Computed values

wurtzite AlN (P6_3mc), substitutional Li on the Al site paired with substitutional Li on the Al site, charge -1, spin 1/2, about C1 symmetry, nucleus: N with 4 Al at 1.88 to 1.90 Å, 3.48 Å from the atom with the most spin by r2SCAN on HSE06 geometries (remark: the ground state is unsure; in a test radical the isotropic part was over 25% off the all-electron value) → isotropic hyperfine parameter A_iso of ¹⁴N 5.63 MHz, ¹⁴N anisotropic hyperfine constant b (A∥ = a + 2b) 1.46 MHz